DFT results

SrLaAgIn (F$\bar{4}$3m) | MACE-MPA-0 (machine-learned potential) | longitudinal speed of sound in a polycrystal: 3.228 km/s | transverse speed of sound in a polycrystal: 1.772 km/s | elastic Debye temperature: 188.2 K